Simulation summary

SnScTe (space group P4/nmm, tetragonal) by PET-MAD-S 1.6 (machine-learned potential) => ΔEf -0.91 eV/atom
PbY₂Te₄ (space group C2/m, monoclinic) by MACE-MPA-0 (machine-learned potential) => ΔEf -1.15 eV/atom
SnCo₈ (space group I4/mmm, tetragonal) by MACE-MPA-0 (machine-learned potential) => ΔEf 0.05 eV/atom
RuNi2Pt2Pd (space group I-4m2) by DFT (PBEsol) => ΔEf -0.01 eV/atom
Ti2IrSi2 (space group C2/m) by DFT (PBEsol) => ΔEf -0.88 eV/atom
TaPd9Ga2 (space group I4/mmm) by r2SCAN meta-GGA => ΔEf -0.50 eV/atom
VNbHf₄Ge₄ (space group P4/m, tetragonal) by DFT (PBEsol) => ΔEf -0.69 eV/atom
Pt₂LaSrAs₂ (space group P-3m1, trigonal) by BEEF-vdW (remark: doubtful: it includes the strain energy of another functional's geometry) => ΔEf -1.16 eV/atom
Sr2AgCuBiAs (space group Cm) by DFT (PBEsol) => ΔEf -0.66 eV/atom
PdPt₂LaSi₂ (space group P-3m1, trigonal) by DFT (PBEsol) => ΔEf -1.00 eV/atom
InSrBa₂ (space group I-4, tetragonal) by DFT (PBEsol) => ΔEf -0.22 eV/atom
ZrHfI₄Cl₂ (space group C2, monoclinic) by DFT-LDA (remark: doubtful: it includes the strain energy of another functional's geometry) => ΔEf -1.62 eV/atom
Ni₃Ru₃GeSi₂ (space group P-62m, hexagonal) by PET-OMat-S (machine-learned potential) => ΔEf -0.39 eV/atom
WPt5 (space group Cmmm) by HSE06 hybrid DFT (remark: doubtful: it includes the strain energy of another functional's geometry) => ΔEf -0.25 eV/atom
Ti₃CAs (space group Cmcm, orthorhombic) by DFT (PBEsol) => ΔEf -1.00 eV/atom
LaZrSi (space group P4/nmm) by TM => ΔEf -0.66 eV/atom